Simulation summary

YbGeF6 (R-3) | DFT (r2SCAN) | volume per atom 15 Å^3/atom
N6Ta2Zr3 (P-3m1) | DFT (r2SCAN) | calculated density 8.89 g/cm3 | E_compound − E_competing phases 155 meV atom⁻¹ | E_coh 7.11 eV/atom | density of states at the Fermi energy 0.24 per eV per atom
AlAs2LiRb2(010) (Cmce) | r²SCAN+rVV10 | EA (semi-local DFT) -0.37 eV | semilocal IP 1.61 eV
InAl3Sb4 (Pmc21) | DFT (r2SCAN) | volume per atom 31 Å^3/atom
Ni7Cu4Sn3Sb5 (Amm2) | DFT (r2SCAN) | heat of formation -0.1 eV/atom
LiZnGaS3 (Cm), P on S's site | r²SCAN+rVV10, against HSE06's band edges | defect acceptor level above the valence band edge 0.76 eV | deepest defect level measured from the nearest band edge 0.76 eV | peak position of the acceptor luminescence band 2.17 eV | defect capture barrier E_b (classical) 2.44 eV
AlGeO6Ta (P4_2nm) | r²SCAN+rVV10 | bulk elastic modulus 251 GPa
AgF6V (Ia-3) | hybrid DFT (HSE06) | theoretical band gap 2.4 eV
TlBi3In7SbS18 (Pm) | HSE06+D3 | volume per atom 23 Å^3/atom
GaSCl (P3m1) | r²SCAN+D4 | heat of formation -1.1 eV/atom
Ge6Pa4Tc7(111) (Im-3m) | RPBE | N adsorption energy (RPBE) -0.73 eV
chalcopyrite GaSb0.5As0.5 | DD-r²SCANH with spin-orbit coupling | theoretical band gap 0.9 eV; vs experiment: GaSb0.5As0.5 (alloy, F-43m): band gap 0.81 eV
LuO14Ti4Y3 (R-3m) | hybrid DFT (HSE06) | theoretical band gap 4.5 eV
BaNiAs2O7 (P-1) | r²SCAN+U | theoretical lowest direct bandgap 3.81 eV
Li2NaO4Ta (C2/c) | G0W0 with spin-orbit coupling | theoretical band gap 7.3 eV
Ag6Ba2Cd8Pt3 (R-3m) | r²SCAN-L | heat of formation -0.3 eV/atom
Al2LiNO2 (Cmc2_1) | G0W0@r²SCAN | theoretical direct–fundamental quasiparticle gap difference (G₀W₀, electron–hole interaction neglected) 0.00 eV
Fe3Gd4O12 (P-1) | DFT (r2SCAN) | shear modulus G 64 GPa | modulus of elasticity 162 GPa
As7IrNi7Se8Te (P1) | OFR2 | magnetization M 0.0 μ_B/atom
C8Zr11 (C2/m) | DFT (r2SCAN) | theoretical band gap 0.0 eV
Bi5Nb2O12 (C2/m) | hybrid DFT (HSE06) | theoretical lowest direct bandgap 1.75 eV
Mg5SeS4 (R3m) | HSE06+D3 | volume per atom 17 Å^3/atom
Ta6Ni16Ge7 (Fm-3m), (100) surface, no spin | DFT (r2SCAN) | γ_surf 2.2 J/m²
Ba8Bi2O11(-212) (P-1) | DFT (r2SCAN) (remark: on (−212), nearest to Ba and O) | activation barrier E_a for H2(ads) dissociation calculated with the r2SCAN functional 0.02 eV | E_TS for H2 dissociation in r2SCAN -0.08 eV
BaBiO3 (P-1) | a learned potential, on slabs that it relaxed and DFT didn't | area-weighted surface energy of the Wulff shape (MLIP-relaxed slabs, no DFT relaxation) 0.66 J/m² | Wulff area fraction of the main facet family from slabs relaxed with a machine-learning potential but not with DFT 19 % | Wulff shape flatness (MLIP-relaxed slabs, no DFT relaxation) 1.07 | Wulff shape elongation (MLIP-relaxed slabs, no DFT relaxation) 1.09 | sphericity Ψ of the Wulff construction from slabs optimized with a machine-learned interatomic potential and not with DFT 0.93
AgH2LiO8Si2Zn2 (P1) | hybrid DFT (HSE06) | theoretical band gap 3.6 eV
HfN3Ti2 (P6_3/mmc) | DFT (r2SCAN) | calculated density 8.54 g/cm3 | E_compound − E_competing phases 81 meV atom⁻¹ | E_coh 6.87 eV/atom | density of states at the Fermi energy 0.32 per eV per atom
Sr6Pb12(OH)4S15Br2 (Cm) | vdW-DF3-opt2 | magnetization M 0.0 μ_B/atom
Ca2O5Sc2(0001) (P-3m1) | r²SCAN+rVV10 | H2O adsorption energy with the functional used in this calculation -0.56 eV
ZnZrF6 (R-3) | DFT (r2SCAN) | volume per atom 15 Å^3/atom
As3Hf3K2P4Pd9 (Pm) | r²SCAN+rVV10 | heat of formation -0.8 eV/atom
Al4C6HfSi2 (P-3m1) | DFT (r2SCAN) | calculated density 4.70 g/cm3 | E_compound − E_competing phases 71 meV atom⁻¹ | E_coh 6.14 eV/atom